HSE06 gives N on O's site next to Ta on Hf's site in monoclinic HfO2 (space group P21/c) (charge +1, spin 1/2, on the O site with 3 Hf at a mean 2.08 Å, about C1 symmetry, nucleus: O with 1 Ta at 1.94 Å and 2 Hf at 2.14 to 2.22 Å, 2.66 Å from the atom with the most spin) (remark: this charge is never the stable one) a Np↑ − Np↓ in the atom's PAW sphere of 0.051 electrons.

HSE06 gives platinum on the gallium site (Pt_Ga) in GaN (charge +2, spin 1/2, about Cs symmetry, nucleus: N with 1 Pt at 1.96 Å and 3 Ga at 2.01 to 2.03 Å, 1.96 Å from the atom with the most spin) a Np↑ − Np↓ in the atom's PAW sphere of 0.038 electrons.

HSE06 gives technetium on the tin site (Tc_Sn) in tetragonal rutile SnO2 (charge +1, spin 1, about C2h symmetry, nucleus: O with 1 Tc at 1.99 Å and 2 Sn at 2.09 to 2.10 Å, 1.99 Å from the atom with the most spin, mean of 2 alike) a Np↑ − Np↓ in the atom's PAW sphere of 0.046 electrons.

HSE06 gives the complex formed by lithium on the aluminum site and lithium on the aluminum site (Li_Al–Li_Al) in AlN (charge -1, spin 1/2, about C1 symmetry, nucleus: N with 4 Al at 1.89 to 1.90 Å, 2.83 Å from the atom with the most spin) (remark: the ground state is unsure) a Np↑ − Np↓ in the atom's PAW sphere of 0.018 electrons.

HSE06 predicts that the complex formed by aluminum on the zirconium site and silicon on the zirconium site (Al_Zr–Si_Zr) in monoclinic ZrO2 (charge 0, spin 1/2, about C1 symmetry, nucleus: O with 1 Si at 1.66 Å and 2 Zr at 2.21 to 2.78 Å, 2.12 Å from the atom with the most spin) (remark: a lower, rearranged state exists) has a Np↑ − Np↓ in the atom's PAW sphere of 0.323 electrons.

HSE06 gives the complex formed by zinc on the indium site and zinc on the indium site (Zn_In–Zn_In) in c-In2O3 (charge -1, spin 1/2, on the In site with 6 O at a mean 2.18 Å and the In site with 6 O at a mean 2.19 Å, about C1 symmetry, nucleus: O with 3 In at 2.15 to 2.21 Å and 1 Zn at 2.25 Å, 2.53 Å from the atom with the most spin) (remark: this charge is never the stable one) a Np↑ − Np↓ in the atom's PAW sphere of 0.161 electrons.

HSE06 predicts that the complex formed by aluminum on the yttrium site and an oxygen self-interstitial (Al_Y–O_i) in cubic Y2O3 (charge +1, spin 1/2, on the Y site with 6 O at a mean 2.28 Å, about C1 symmetry, nucleus: O with 4 Y at 2.23 to 2.33 Å, 2.78 Å from the atom with the most spin) (remark: this charge is never the stable one) has a Np↑ − Np↓ in the atom's PAW sphere of 0.035 electrons.

HSE06 gives mercury on the aluminum site (Hg_Al) in alpha-Al2O3 (charge +1, spin 1, about C3 symmetry, nucleus: O with 3 Al at 1.84 to 1.97 Å and 1 Hg at 2.06 Å, 2.06 Å from the atom with the most spin, mean of 3 alike) a Np↑ − Np↓ in the atom's PAW sphere of 0.195 electrons.